* OH-terminated α-cristobalite SiO2(101) with 4.9 single Si-OH groups per nm², loss peak (mostly the bend of OH bonded to Hf and Si) in the infrared difference spectrum (after less before, reacting groups only, field normal to the surface, 20 cm-1 line width) of the step O-HfCl3* + H2S → O-HfCl2(SH)* + HCl (earlier: HfCl4 binds at O-H and loses Cl as HCl), supercell cross-section 1.6 nm²: r2SCAN+rVV10 (remark: not checked against measurements; the product may have lower forms) infrared intensity lost (per cell, as that of one line of the same height) 100 km/mol
* otherwise H-covered Si(110), loss peak (mostly the Ge-H stretch of GeH bonded to Ge and two Si) in the infrared difference spectrum (after less before, reacting groups only, field normal to the surface, 20 cm-1 line width) of the step GeH3* → GeH* + H2(g) (at two bonded surface atoms (Ge-GeH3 and Ge-H)), 1.3 nm² cell: r2SCAN+rVV10 (remark: not checked against measurements; this method's intensities are noisy on Si and Ge, and weak ones by twofold or more; the product may have lower forms) infrared intensity lost (per cell, as that of one line of the same height) 10 km/mol
* hydroxylated m-HfO2(-111) with 2.3 terminal and 2.3 bridging OH groups per nm², loss peak (mostly the O-H stretch of hydrogen-bonded OH bonded to two Hf) in the infrared difference spectrum (after less before, reacting groups only, field normal to the surface, 20 cm-1 line width) of the step O-H* + WF6 → O-WF5* + HF, supercell cross-section 1.3 nm²: r2SCAN+rVV10 (remark: not checked against measurements; the product may have lower forms) infrared intensity lost (per cell, as that of one line of the same height) 75 km/mol
* β-Si3N4(0001) with 6.0 NH2 and 6.0 NH per nm², loss peak (mostly the twist of NH2 bonded to two Si) in the infrared difference spectrum (after less before, reacting groups only, field normal to the surface, 20 cm-1 line width) of the step N-MoCl4* + NH3 → N-MoCl3(NH2)* + HCl (earlier: MoCl5 binds at N-H and loses Cl as HCl; one surface proton had also moved), 1.5 nm² cell: r2SCAN+rVV10 (remark: not checked against measurements; the product may have lower forms) infrared intensity lost (per cell, as that of one line of the same height) 58 km/mol